DFT results

According to DFT-HSE06, orthorhombic Ba2 Fe3 O8 (I222) has a max. atomic moment of 3.72 Bohr magnetons, a spontaneous magnetization of 0.00 T and an energy by which FM order is favored over the best competing order of -328 meV per magnetic atom.
At the DFT-r2SCAN level, triclinic Ca2 O5 Ru1 (P-1) shows a max. atomic moment of 0.94 Bohr magnetons, a spontaneous magnetization of 0.00 T and an energy by which FM order is favored over the best competing order of -15 meV per magnetic atom.
According to DFT-r2SCAN, orthorhombic Br2 Cs1 Mn2 Sb1 (P222) has a max. atomic moment of 4.35 Bohr magnetons, a spontaneous magnetization of 0.14 T and an energy by which FM order is favored over the best competing order of -206 meV per magnetic atom.
At the DFT-r2SCAN level, monoclinic Cr1 Pt1 (C2/m) shows a max. atomic moment of 3.29 Bohr magnetons, a spontaneous magnetization of 0.00 T, a magnitude of the spin polarization at the Fermi level of 0.00 % and an energy by which FM order is favored over the best competing order of -501 meV per magnetic atom. In experiments on Cr1 Pt1 (CuAu (L1_0) type, P4/mmm), the ordered moment is 2.24 μB (for Cr, 298 K, neutron diffraction).
According to r2SCAN+U, hexagonal Ga1 Mo1 O3 (P6_3/mmc) has a max. atomic moment of 1.83 Bohr magnetons, a spontaneous magnetization of 0.00 T and an energy by which FM order is favored over the best competing order of -26 meV per magnetic atom.
According to DFT-r2SCAN, trigonal Ba2 Fe1 N3 Sr1 (P-3) has a max. atomic moment of 1.62 Bohr magnetons, a spontaneous magnetization of 0.00 T and an energy by which FM order is favored over the best competing order of -35 meV per magnetic atom.
According to DFT-r2SCAN, tetragonal Au1 Fe1 Pd2 (P4/mmm) has a max. atomic moment of 3.57 Bohr magnetons, a spontaneous magnetization of 0.00 T, a magnitude of the spin polarization at the Fermi level of 0.00 % and an energy by which FM order is favored over the best competing order of -74 meV per magnetic atom.
At the r2SCAN+rVV10 level, RuTaO5 (P4/nmm) (remark: the magnetic order is undecided) shows a max. atomic moment of 0.40 Bohr magnetons, a spontaneous magnetization of 0.00 T, a magnitude of the spin polarization at the Fermi level of 0.00 % and an energy by which FM order is favored over the best competing order of -1 meV per magnetic atom.